DFT results

| formula | space group | case | functional | remark | result |
|---|---|---|---|---|---|
| ordered WS0.75Se1.25 | Pm, no. 6 | -0.8% biaxial strain in the (001) plane | r2SCAN+D3(BJ) | - | unit-cell parameter a 5.581 Å; b-axis lattice constant 3.223 Å; c lattice constant 12.87 Å; crystallographic density Dx 8.796 g/cm^3; average nearest-neighbor distance 2.453 Å; shortest center-to-vertex distance in the Se coordination polyhedron 2.517 Å |
| Pt5ZnP | P4/mmm | at 2.5 GPa | DFT-r2SCAN | - | unit-cell parameter a 3.878 Å; c lattice constant 6.922 Å; crystallographic density Dx 17.09 g/cm^3; average nearest-neighbor distance 2.512 Å; shortest center-to-vertex distance in the Pt coordination polyhedron 2.421 Å; longest Pt bond length in the first coordination shell 2.795 Å |
| TiCu3Al8 | C222, no. 21 | at 12 GPa | DFT-HSE06 | - | density of states within about 0.4 eV of the Fermi energy 0.261 states/eV per atom |
| Sr2ScNbO6 | P4/mcc, no. 124 | - | AM05 | doubtful: it includes the strain energy of another functional's geometry | energy per atom referenced to the I4/m atomic arrangement 20.74 meV atom⁻¹ |